Task: estimate the r2SCAN+D3(BJ) result for MgNbVO2F8 (Cm) (+3.6% uniaxial strain along [100]).
Answer: lattice parameter a 9.026 Å, unit cell dimension b 6.531 Å, density 3.007 g/cm3, average nearest-neighbor distance ⟨dNN⟩ 1.817 Å, minimum first-shell distance around F 1.824 Å and longest F bond length in the first coordination shell 2.022 Å

Q: What does HSE06 give for L12 TiIr3 (at 5 GPa)?
A: The frequency of the lowest Γ-point optical mode (negative values denote imaginary frequencies) is 138.1 cm⁻¹.

Q: What does PET-OMAD-S (machine-learned potential) give for ordered In0.5Al0.5P0.5As0.5 (R3m)?
A: The elastic tensor component C44 is 27.15 GPa, the Poisson's ratio (Hill) is 0.286, the Vickers hardness (empirical model) is 4.897 GPa, the polycrystalline longitudinal elastic wave velocity vl is 5.041 km/s, the isotropic aggregate VS is 2.758 km/s and the Debye temperature (elastic) is 316.9 K.

Q: What does PBEsol give for ScAl2N3 (Imm2)?
A: The E_f is -1.50 eV/atom.